formula & symmetry & case & method & result \\
\hline
La3CdO & Pm-3m & - & r²SCAN & DOS near EF (about ±0.2 eV) 0.667 states/eV per atom \\
Ca2Rh & I4/mcm & - & GGA-PBEsol & DOS near EF (about ±0.2 eV) 0.579 states/eV per atom; shear modulus (VRH average) 22.49 GPa; polycrystalline Young's modulus (Hill) 58.41 GPa; total energy with respect to the Fm3̄m structure -123.5 meV per atom; Poisson's ratio from the Hill-averaged bulk and shear moduli 0.299; polycrystalline longitudinal sound velocity 4.372 km s⁻¹ \\
NbPt3 & Pmmn & +0.5% biaxial strain in the (100) plane & GGA-PBEsol & DOS near EF (about ±0.2 eV) 0.602 states/eV per atom; ΔE vs. the undeformed cell 1.120 meV per atom; half-trace of the in-plane stress tensor (compression negative) 2.444 GPa \\
CdO & Fm-3m & +1.6% biaxial strain in the (001) plane, other dimensions held & r2SCAN+D4 & DOS near EF (about ±0.2 eV) 0.071 states/eV per atom \\
CoReS4 & Cmmm & - & GGA-PBEsol & DOS near EF (about ±0.2 eV) 0.878 states/eV per atom \\
Hg₂Y₃ & P4/mmm, no. 123 & at 6 GPa & r2SCAN+rVV10 & DOS near EF (about ±0.2 eV) 0.940 states/eV per atom \\
PbCd₂Se₂Te & P3m1, no. 156 & - & DFT-LDA & DOS near EF (about ±0.2 eV) 0.100 states/eV per atom \\
UPtIn & P6̄2m, no. 189 & - & HSE & DOS near EF (about ±0.2 eV) 0.335 states/eV per atom; spin polarization near the Fermi level 9.77 %; largest on-site spin moment 2.003 Bohr magnetons \\
Sr3Ag4Si2 & C2/m & - & r²SCAN & DOS near EF (about ±0.2 eV) 0.450 states/eV per atom \\
Ni₆InSb & P4/mmm, no. 123 & - & r²SCAN & DOS near EF (about ±0.2 eV) 0.693 states/eV per atom \\
LaZrPt2Ge2 & P-3m1 & on the lattice of LaZrNi2Ge2 & HSE & DOS near EF (about ±0.2 eV) 0.304 states/eV per atom \\
PoSe₃ & Im3̄m, no. 229 & +2.25% biaxial strain in the (001) plane & PBEsol+SOC & DOS near EF (about ±0.2 eV) 0.564 states/eV per atom; average Fermi velocity 10.37 10⁵ m/s \\
Mo2IrAg2Pt3 & Pmm2 & -3% uniaxial strain along [001] & MS0 & DOS near EF (about ±0.2 eV) 0.869 states/eV per atom \\
TiAg & Pm3̄m, no. 221 & on the lattice of TiCo & GGA-PBEsol & DOS near EF (about ±0.2 eV) 1.404 states/eV per atom; average Fermi velocity 3.141 10⁵ m/s; elastic constant C11 335.2 GPa; elastic constant C12 418.6 GPa; elastic constant C44 127.5 GPa \\
Ti₂MoGe₆ & C222, no. 21 & on the lattice of V2MoGe6 & r²SCAN & DOS near EF (about ±0.2 eV) 0.289 states/eV per atom; shear modulus (VRH average) 131.0 GPa; polycrystalline Young's modulus (Hill) 316.3 GPa; Poisson's ratio from the Hill-averaged bulk and shear moduli 0.207; polycrystalline longitudinal sound velocity 6.699 km s⁻¹; transverse sound velocity vt of the polycrystalline aggregate 4.072 km s⁻¹ \\
Sc₂RuRhCo₄C₂ & I4/mmm, no. 139 & - & SOGGA & DOS near EF (about ±0.2 eV) 0.572 states/eV per atom; spin polarization near the Fermi level -44.33 %; largest on-site spin moment 0.284 Bohr magnetons \\